[r2SCAN] Ru2SbAs3 (Pm), at 300 K: κL along a in a single 100 nm grain = 11 W/(m K), κL along b in a single 100 nm grain = 16 W/(m K), grain-interior phonon thermal conductivity parallel to c at 100 nm grain size = 12 W/(m K)
[r2SCAN] rhombohedral Cm6HfO12 (R-3), evaluated at temperature T = 600 K: κL along a in a single 100 nm grain = 2.1 W/(m K), κL along b in a single 100 nm grain = 2.1 W/(m K), grain-interior phonon thermal conductivity parallel to c at 100 nm grain size = 2.1 W/(m K)